{"compound": "HfZr2Ni4Sb4 (hafnium zirconium nickel antimonide)", "space_group": "I-42m", "system": "electrons", "method": "HSE06 + spin-orbit coupling", "Seebeck coefficient at 900 K (doping 1e+18 per cm³) [μV/K]": -230, "Seebeck coefficient at 900 K (doping 1e+19 per cm³) [μV/K]": -467, "Seebeck coefficient at 900 K (doping 1e+20 per cm³) [μV/K]": -296, "Seebeck coefficient at 900 K (doping 1e+21 per cm³) [μV/K]": -124}
{"compound": "NiSi2", "space_group": "Fm-3m", "system": "Ni 2p3/2 core level", "method": "DFT-HSE06", "binding energy from the Fermi level [eV]": 852.51}
{"compound": "Hf2Ni2GaBi", "space_group": "I-42d", "system": "holes", "method": "r²SCAN + spin-orbit coupling", "remark": "The undoped crystal's own electrons and holes change the coefficient by 10 μV/K or more up to 10¹⁹ per cm³ at 600 K and up to 10²⁰ at 900 K, and the second set's often at heavier doping and lower temperature too. Those values, of which some even have their sign reversed, hang on the gap, and on giving electrons and holes the same relaxation time. HSE06 gives these bands a gap of 0.42 eV", "highest power factor over relaxation time (300 K) [×10¹⁰ W/(m K² s)]": 17, "highest power factor over relaxation time (600 K) [×10¹⁰ W/(m K² s)]": 39, "highest power factor over relaxation time (900 K) [×10¹⁰ W/(m K² s)]": 53}
{"compound": "Al1 Be1 Na3 O8 Si2", "space_group": "P21212", "method": "DFT-r2SCAN", "highest polar longitudinal frequency [cm-1]": 1121}
{"compound": "SrMg2As2 (strontium magnesium arsenide)", "space_group": "P-3m1", "method": "r²SCAN+rVV10 and r²SCAN", "electron Frohlich coupling": 0.913, "electron polaron binding [meV]": 27, "electron polaron mass [m_e]": 0.47, "hole Frohlich coupling": 0.944, "hole polaron binding [meV]": 28, "hole polaron mass [m_e]": 0.74}
{"compound": "Cr1 In2 O8 Te1", "space_group": "Cmmm", "system": "T = 300 K", "method": "DFT-r2SCAN", "lattice thermal conductivity within one 100 nm grain (a) [W/(m K)]": 13, "lattice thermal conductivity within one 100 nm grain (b) [W/(m K)]": 7.4, "lattice thermal conductivity within one 100 nm grain (c) [W/(m K)]": 13}
{"compound": "half-Heusler HfCoBi", "system": "T = 300 K", "method": "DFT-r2SCAN", "lattice thermal conductivity [W/(m K)]": 21, "isotopically pure lattice thermal conductivity [W/(m K)]": 21, "lattice thermal conductivity in 100 nm grains [W/(m K)]": 13, "lattice thermal diffusivity [mm²/s]": 10, "isochoric heat capacity [MJ/(m³ K)]": 2.03, "heat capacity weighted anharmonic linewidth percent of frequency": 0.59}
{"compound": "Ag2 I6 O18 Ti1", "space_group": "R-3", "method": "DFT-r2SCAN", "rms displacement along one axis at 298 K (Ag) [Å]": 0.187, "rms displacement along one axis at 298 K (Ti) [Å]": 0.108, "rms displacement along one axis at 298 K (I) [Å]": 0.102, "rms displacement along one axis at 298 K (O) [Å]": 0.127}